Computed values

Calculations on Sr<sub>2</sub>Nb<sub>2</sub>O<sub>7</sub> (C2/m) with MACE-MPA-0 (machine-learned potential) yield a Hill-averaged shear modulus G<sub>H</sub> of 19.73 GPa, a Young's modulus (Voigt–Reuss–Hill average) of 53.88 GPa, a Poisson's ratio from the Hill-averaged bulk and shear moduli of 0.366, a longitudinal sound velocity v<sub>l</sub> (polycrystalline) of 4.924 km/s, an aggregate shear-wave velocity V<sub>S</sub> of 2.265 km/s and a Debye temperature derived from elastic moduli of 286.9 K.